{"formula": "a Ge dangling bond (backed by three Ge) near the interface of GeO2 on Ge(001)", "case": "1.5 Å into the Ge from interface 2, total charge 0, reaction: Ge• + NH3 → Ge-NH2 + H", "xc": "HISS", "remark": "one path at one site in one model; the bonds that change differ from those named; the released atom ends up bonded, not free; not checked against measurements", "initial-state energy, E_IS, with the lone neutral dangling bond and NH3 in the gas phase as the energy zero [eV]": 0.06, "transition-state energy relative to the isolated neutral dangling bond and gas-phase NH3 [eV]": 1.36}
{"formula": "a Si dangling bond (backed by one Ge, one O and one Si) near the interface of HfO2/SiO2 on Si0.5Ge0.5(001) strained to Si", "case": "0.7 Å into the Si0.5Ge0.5 from interface 1, the upper (001) face of Si0.5Ge0.5 against SiO2, total charge 0, reaction: Si• + NH3 → Si-NH2 + H", "xc": "HISS", "remark": "one path at one site in one model; the molecule starts bonded to another atom; the released atom ends up bonded, not free; not checked against measurements", "initial-state energy, E_IS, with the lone neutral dangling bond and NH3 in the gas phase as the energy zero [eV]": -1.82}